Calculated properties

Within LDA, Zr3SeS (Cmcm, No. 63) (remark: doubtful: it includes the strain energy of another functional's geometry) is found to have a mixing enthalpy with respect to I4/mmm Zr3Se2 and I4/mmm Zr3S2 of 18.18 meV per atom.
Zr6Se3S (Amm2, No. 38) was studied in r2SCAN+rVV10, where its mixing enthalpy with respect to I4/mmm Zr3Se2 and I4/mmm Zr3S2 equals 9.152 meV per atom.